Crystal; Space group; System; lab value; Theory; Remark; Result
gaseous MoSF2; -; name: difluorosulfidomolybdenum; -; ωB97M-V//ωB97X-D3(BJ); -; "Mo 4d AO contribution to the ionized MO (vertical ionization) 79 %; F 2p AO contribution to the ionized MO (vertical ionization) 18 %; rms radius of the orbital vacated by ionization without geometry relaxation 1.2 angstrom"
IrAl intermetallic; Pm-3m; unsupported 2.96-nm-thick nanosheet with (110) faces, made, 14 monolayers; -; r2SCAN; -; density of states at the Fermi level 0.210 states/(eV atom)
Zr–O bond cleavage in ZrF₃-OZr(OH)₃ (a cluster model of ZrO₂) by F⁻ in aqueous solution; -; 1 M etchant, 3 more waters treated explicitly, bond from the metal to the incoming group forms first; -; PBE0-D3(BJ)/SMD//B3LYP-D4; "this method missed its lab check; includes the metal's uptake of water; the metal may hold too few waters; forms with a further bridge, which can be much lower, were left out"; "complexation free energy at 25 °C (reactant complex minus separated reactants) -56.8 kJ mol⁻¹; Gibbs energy of activation Δ‡G for TS1 measured from the isolated reactants (formation of the Zr-F bond, 25 °C) -34.3 kJ mol⁻¹; intermediate free energy referenced to the free reactants (bond not yet broken, entering group other than water bonded to the metal, 25 °C) -111.4 kJ mol⁻¹; Gibbs free energy of TS2 (Zr–O bond cleavage) relative to the separated reactants at 25 °C -48.7 kJ mol⁻¹; Gibbs energy ΔG of the post-reactive complex relative to the reactants at infinite separation (25 °C) -77.1 kJ mol⁻¹"
Al at the Σ17 (410)[001] symmetric tilt grain boundary in fcc Cu; -; one solute atom per 0.79 nm²; -; r2SCAN; this method missed its lab check; segregation energy at the most stable site, relative to a substitutional site in bulk Cu (negative = favorable segregation) -0.16 eV
reaction Mo((CH3)3CNH)(NH2)* → Mo((CH3)3CNH2)(NH)* on Mo/N-terminated β-Mo2N(001); -; -; -; harmonic transition-state theory on r²SCAN+rVV10//rev-vdW-DF2; "the same calculation in rev-vdW-DF2 missed its lab check on barriers; the program warned about an electronic state"; "log10 of the forward rate constant in s⁻¹ at 200 °C -7.9; log10 of the forward rate constant in s⁻¹ at 300 °C -4.1; log10 of the forward rate constant in s⁻¹ at 400 °C -1.4"
adsorbate-free Ru (0001) facet; -; "C atom (in C6H18N3Si; bonded to 3 H and N; C-N 1.48 Å; one of 5 alike) of reacted SiH(NMe2)3 (split into C6H18N3Si (on Ru) and H (on Ru)), surface concentration Γ = 0.99 nm⁻²"; -; RPBE ΔSCF on r²SCAN+rVV10 geometries; "not checked against measurements; other products may be lower"; ΔEB(C 1s) relative to gas-phase 3DMAS (C bound to 3 H and N), with Φ of the adsorbate-free surface added to the adsorbate's EB -0.78 eV
hydroxylated α-Al₂O₃(0001) surface (15.3 bridging OH nm⁻²); -; reaction O-H* + SiH2I2 → O-SiH2I* + HI (first ligand exchange), surface supercell of 1.37 nm²; -; r²SCAN+rVV10; the saddle covers only part of the step; "zero-point correction to the activation barrier (from an intermediate) -0.10 eV; zero-point vibrational energy (ZPVE) correction to the TS energy, relative to the separated reactants 0.03 eV"
a-InGaZnO (In:Ga:Zn = 3:1:2); -; In atom (bonded to 6 O at 2.06 to 2.28 Å), sample 2, generated by quenching, no defect introduced; -; LAK on r²SCAN geometries; "such values missed their lab check, which had only other elements; a learned potential made the glass"; ¹¹⁵In quadrupolar coupling constant C_Q 183 MHz
interstitial H in a non-crystalline In-Ga-Zn mixed oxide (In:Ga:Zn = 1:3:2 by moles of metal); -; S4 (168-atom structural model); -; HISS + transition-state theory with r²SCAN prefactors; "a learned potential made the glass; the activation energy is too high, to judge by measurements; the highest saddle's energy is only estimated"; "log10 of the defect diffusivity in cm²/s, charge +1, 100 °C -18.8; log10 of the defect diffusivity in cm²/s, charge +1, 200 °C -15.2; log10 of the defect diffusivity in cm²/s, charge +1, 300 °C -12.8; log10 of the defect diffusivity in cm²/s, charge +1, 400 °C -11.1"
Ti(C₂H₅)Cl₃ adsorbed on the (110) facet of Al₃Ti with Al as the terminating layer; -; -; -; r²SCAN+rVV10//rev-vdW-DF2; the same calculation in rev-vdW-DF2 missed its lab check; ΔEf [Ti(s), CH₄(g), HCl(g), H₂(g) reference] -4.68 eV
4H-silicon carbide; -; Al_C, polytype 4H, total charge Q = +4, local symmetry Cs; -; r2SCAN; -; "shortest defect bond length d_Al-C from a single-k-point calculation in the 96-site supercell 1.986 angstrom; total spin magnetic moment 1 μ_B"
CH₃C(C)CH adsorbed on the W(110) surface; -; -; -; rev-vdW-DF2; this method missed its lab check; E_f (vs. CH₄(g), H₂(g)) 2.25 eV
cassiterite (tin dioxide); -; Pd_Sn; -; DD-RSH-CAM; -; "0–0 transition energy for electron capture starting from charge state +1 2.69 eV; relaxation energy for electron capture in charge state +1 1.10 eV; average vibrational quantum for electron capture by a centre of charge +1 51 meV; lower bound on the electron–phonon coupling strength (Huang–Rhys S) for electron capture at defect charge +1 21.5; classical activation energy for non-radiative electron capture by a centre of charge +1 0.57 eV; free-to-bound emission peak (radiative electron capture, initial q = +1) 1.59 eV"
clean Si0.25Ge0.75(001)-2×1; -; band of the Si-H stretch of SiH bonded to two Ge and Si (one mode per cell) at the reacting site after the step GeH4(g) → GeH3* + H* (at the two atoms of one dimer (bare Si and bare Si)), simulation cell of 2.5 nm²; -; PBEsol; the product may have lower forms; mean bond distance of the stretching bonds 1.509 angstrom
SiO₂/GaN (polar faces); -; "O atom (bonded to 2 Si at 1.64 to 1.65 Å with an angle of 142°; 6.2 Å into the amorphous SiO2 from the interface at the Ga face (0001) of GaN) in a stack"; -; r²SCAN ΔSCF on HSE06 geometries; "atoms' shifts narrowly missed their lab check; one small model of the interface"; core-level shift (CLS) of O 1s from its mean binding energy at interior sites of the amorphous SiO₂ 0.16 eV
Si(111), with one H on each top Si atom, then modified (added H: 3.5 per nm²); -; recoil ejection of SiH2 from the surface, center-of-mass impulse on SiH₂ along the outward normal, with its Si atom 0.94 Å below the highest atom and 2 Si-Si bonds to the substrate, cell area 1.15 nm², T = 0 K; -; HSE06 on r²SCAN geometries; the same calculation in r2SCAN missed its lab check on differences between elements' cohesive energies; energy to remove a neutral SiH₂ fragment to infinity without any relaxation 4.93 eV
Ag at the Σ17 (530)[001] symmetric tilt grain boundary in bcc Mo; -; one solute atom per 0.87 nm²; -; r2SCAN; only its sign was checked against measurements; "change in Griffith work of interfacial separation per solute atom (Rice-Wang, negative if embrittling), solute kept at the site where cleavage finds it -0.64 eV; solute-induced change in work of separation, without solute migration to a more stable surface site -0.12 J m⁻²"
a free-standing (101) film of 5 cation layers cut from tetragonal (P42/nmc) HfO2; -; indexed on a 3.6 × 3.6 × 5.2 Å cell, with 2 H2O taken up on each face per 45 Å² cell; -; r²SCAN+rVV10; "not checked against measurements; it may have no barrier to the lower form; sensitive to the arrangement of H; only metastable; the k-mesh can miss a band edge"; bulk-referenced electron affinity (average of the two surfaces) 2.20 eV
Cl at the Σ3 (111)[1-10] symmetric tilt grain boundary in fcc Ir; -; one solute atom per 0.77 nm²; -; RPBE; only its sign in r2SCAN was checked against measurements; change in Griffith work of interfacial separation per solute atom (Rice-Wang, negative if embrittling), solute kept at the site where cleavage finds it -4.56 eV
RuSi (ruthenium monosilicide); Pm-3m; -; a = 2.909 Å (CsCl type); PBEsol; -; a-axis lattice constant 2.911 angstrom
N-vacancy defect near the interface between Al₂O₃ and GaN(0001); -; 6.2 Å into the GaN from interface 2 (N-face (000-1) GaN against Al₂O₃), site bonded to 4 Ga; -; HSE06; "one site in one model; this method missed its lab check"; "Et − Ev (+1/0), a-Al₂O₃ 4.51 eV; (+1/0) charge transition level below the CBM of amorphous Al₂O₃ 0.93 eV; ε(0/-1) − E_VBM, GaN 3.11 eV; thermodynamic transition level (0/-1), energy below the conduction band edge of GaN 0.11 eV; Et − Ev (0/-1), a-Al₂O₃ 4.60 eV; (0/-1) charge transition level below the CBM of amorphous Al₂O₃ 0.84 eV"
glassy Si₃N₄; -; one Ar atom, at the bottleneck of one cell, in a ring of 6 Si and 6 N atoms, centered 1.3 Å from the nearest atom of the unperturbed glass, shortest contact Ar–Si 2.24 Å; -; r²SCAN+rVV10; "not checked against measurements; a learned potential made the glass; bonds of the glass change; a lower path may be missing"; "activation energy for permeation, from the gas phase to the top of the easiest path through the glass 8.30 eV; percolation barrier for diffusion through the glass, measured from the deepest site 5.93 eV; zero-point vibrational energy correction to the permeation barrier height 0.05 eV"
gas-phase reaction AsCl2(hmds) → AsCl2 + hmds; -; hmds: bis(trimethylsilyl)amido; -; ωB97M-V//PBE0-D3(BJ); not checked against measurements; "BDE at 298 K 311.0 kJ mol⁻¹; free energy change ΔG for the reaction at 298 K, 1 bar 245 kJ mol⁻¹; free energy change ΔG for the reaction at 500 K, 1 bar 200 kJ mol⁻¹; free energy change ΔG for the reaction at 700 K, 1 bar 157 kJ mol⁻¹"
gas-phase reaction MoH2Cp2 + SiCl(OSiH3)3 → MoH2CpCl + Si(OSiH3)3(cyclo[CHCHCHCHCH]); -; "second reactant: a molecular model of a chloride; surface modeled: silica"; -; ωB97M-V//ωB97X-D3(BJ); "not checked against measurements; the saddle lies below the separated products"; enthalpy barrier at 298 K with respect to the free reactants on the singlet potential energy surface 185.2 kJ mol⁻¹